PBE0-D3(BJ)//ωB97X-D3(BJ) run on the gas-phase dissociative ionization e⁻ + Y(SiH3)Cl2 → Y(SiH3)Cl⁺ + Cl + 2 e⁻ (remark: not checked against measurements) finished: thermodynamic threshold (T = 0 K) = 11.62 eV